Calculated properties

Q: What does SOGGA give for ordered Rb0.5K0.5Br in Fm-3m?
A: The enthalpy of formation is -1.77 eV atom⁻¹.

Task: estimate the DFT (PBEsol) result for TiNiAl4 in Amm2.
Answer: enthalpy of formation -0.38 eV atom⁻¹

Task: estimate the DFT (PBEsol) result for Ti3Ir2Pt in P4/mmm.
Answer: enthalpy of formation -0.87 eV atom⁻¹

Q: What does DFT (PBEsol) give for KLiS in P4/nmm?
A: The enthalpy of formation is -1.27 eV atom⁻¹.

Q: What does r2SCAN meta-GGA give for FrCdI2Cl in P4/mmm?
A: The enthalpy of formation is -1.41 eV atom⁻¹.

Q: What does DFT (PBEsol) give for Rb4TeSeS4 in Cm?
A: The enthalpy of formation is -0.83 eV atom⁻¹.

Q: What does DFT (PBEsol) give for MgScCu2 in Fm-3m?
A: The enthalpy of formation is -0.20 eV atom⁻¹.

Q: What does rVV10 give for ZrTiSnS6 in P3m1?
A: The enthalpy of formation is -1.19 eV atom⁻¹.

Task: estimate the r2SCAN meta-GGA result for TaW2MoN4 in Pmm2.
Answer: enthalpy of formation -0.52 eV atom⁻¹

Q: What does HSE06 hybrid DFT give for BaTlO6I in P312?
A: The enthalpy of formation is -1.07 eV atom⁻¹.

Q: What does SevenNet-l3i5+D3(BJ) (machine-learned potential) give for YBiCu2O4 in P-3m1 (1 + 1 superlattice)?
A: The enthalpy of formation is -1.60 eV atom⁻¹.

Q: What does DFT-LDA give for K2PbSnSb2 in P3m1?
A: The enthalpy of formation is -0.35 eV atom⁻¹.

Task: estimate the HSE06 hybrid DFT result for Fr6Te2SeS in P3 (remark: doubtful: it includes the strain energy of another functional's geometry).
Answer: enthalpy of formation -1.02 eV atom⁻¹

Q: What does DFT (PBEsol) give for FeIrSi8 in Cmmm?
A: The enthalpy of formation is -0.27 eV atom⁻¹.

Q: What does HSE06 hybrid DFT give for WNi2 in Cmcm (remark: doubtful: it includes the strain energy of another functional's geometry)?
A: The enthalpy of formation is 0.05 eV atom⁻¹.

Q: What does TM give for Ca3MgTe4 in Pm-3m?
A: The enthalpy of formation is -1.46 eV atom⁻¹.

Task: estimate the r2SCAN meta-GGA result for ordered GaP0.875As0.125 in F-43m.
Answer: enthalpy of formation -0.51 eV atom⁻¹

Task: estimate the DFT (PBEsol) result for Mo2RuIr5Al4 in I4/mmm.
Answer: enthalpy of formation -0.68 eV atom⁻¹

Q: What does rev-vdW-DF2 give for lithium hydrogen selenide in Amm2?
A: The enthalpy of formation is -0.57 eV atom⁻¹.

Q: What does PET-MAD-S 1.6 (machine-learned potential) give for LaGa6 in P4/mmm?
A: The enthalpy of formation is -0.41 eV atom⁻¹.

Task: estimate the LAK result for tin monosulfide in P3m1 (remark: doubtful: it includes the strain energy of another functional's geometry).
Answer: enthalpy of formation -0.43 eV atom⁻¹
In experiments on SnS (Pnma), the formation enthalpy is -0.5275 eV/atom (298 K).

Task: estimate the HSE06 hybrid DFT result for LaRuCuB2 in I-4m2.
Answer: enthalpy of formation -0.27 eV atom⁻¹

Task: estimate the r2SCAN+rVV10 result for Zn6PbS6Se in R3m.
Answer: enthalpy of formation -0.89 eV atom⁻¹

Task: estimate the DFT (PBEsol) result for Cd4SnSe3Te2 in R3m.
Answer: enthalpy of formation -0.39 eV atom⁻¹

Task: estimate the DFT (PBEsol) result for Sc3Rh2Pt in P4/mmm.
Answer: enthalpy of formation -1.07 eV atom⁻¹

Q: What does DFT-LDA give for LaY2C3O9F3 in Amm2 (remark: doubtful: it includes the strain energy of another functional's geometry)?
A: The enthalpy of formation is -2.99 eV atom⁻¹.

Q: What does DFT (PBEsol) give for famatinite-type Cu3AsSe4?
A: The enthalpy of formation is -0.13 eV atom⁻¹.
Experimentally, it has a formation enthalpy of -157.2 kJ/mol (298 K, EMF).

Task: estimate the r2SCAN meta-GGA result for ordered CuIn0.5Ga0.5 in P4/mmm.
Answer: enthalpy of formation 0.09 eV atom⁻¹

Q: What does DFT (PBEsol) give for KNaAg2Se2 in P-3m1?
A: The enthalpy of formation is -0.62 eV atom⁻¹.

Q: What does TPSS give for GeHfO3 in P21/m?
A: The enthalpy of formation is -2.61 eV atom⁻¹.

Q: What does r2SCAN+SOC give for ZrMoTi2Si4 in Pm?
A: The enthalpy of formation is -0.68 eV atom⁻¹.

Task: estimate the r2SCAN+rVV10 result for lithium gallium telluride in P3m1.
Answer: enthalpy of formation -0.50 eV atom⁻¹